| Formula | Space group | Method | Remark | Magnetization M [μ_B/atom] |
|---|---|---|---|---|
| Ca2GeSiO6 | P21/c | r2SCAN | - | 0.00 |
| tetragonal Nb5O6 | P4/mmm, #123 | r2SCAN | - | 0.00 |
| tetragonal Ti7Mn8Ga | P4mm, #99 | r2SCAN | - | 0.24 |
| triclinic GeVO(PO4) | P-1, #2 | r2SCAN+U | - | 0.00 |
| tetragonal Ta3Sb4 | I4/mmm, #139 | r2SCAN+rVV10 | - | 0.00 |
| triclinic MgMnV(PO4)2F2 | P-1, #2 | r2SCAN+U | - | 0.00 |
| hexagonal Mn5Ge3C | P63/mcm, #193 | r2SCAN | - | 1.47 |
| tetragonal Al2VO4 | P4122, #91 | r2SCAN | - | 0.00 |
| BiRuO5 | C2/c | r2SCAN+rVV10 | the magnetic order is undecided | 0.03 |
| cubic NiCr3O6 | Ia-3, #206 | r2SCAN+U | - | 0.60 |
| tetragonal SrCuO2 | P42/mmc, #131 | r2SCAN+U | - | 0.00 |
| Cs2BaFe12O20 | Fm-3 | r2SCAN+U | - | 0.00 |